| Crystal | Case | Method | Remark | Result |
|---|---|---|---|---|
| the reaction MoI4* → MoI3* + I* on Mo(110) precovered with 10.7 H per nm² | 1.12 nm² cell | harmonic transition-state theory on r²SCAN+rVV10//rev-vdW-DF2 | the same calculation in rev-vdW-DF2 missed its lab check on clean surfaces' barriers; it may split as it lands; the barrier may be too high, as the path starts above the reactants' lowest state; may be too fast, as any rise to the separated fragments isn't counted | decadic logarithm of the forward rate coefficient in s⁻¹ at 200 °C 3.2; decadic logarithm of the forward rate coefficient in s⁻¹ at 300 °C 4.8; decadic logarithm of the forward rate coefficient in s⁻¹ at 400 °C 5.9 |
| silicon vacancy (V_Si) in the vicinity of the Si(111)-Si3N4 interface | 7.0 Å into the Si from interface 1, Si coordination 4 | DFT-HSE06 | one site in one model; shallow levels aren't counted | equilibrium trap charge state with EF at Ev of Si 0.00 e; defect charge state with the Fermi level at the Si conduction band edge -1 e |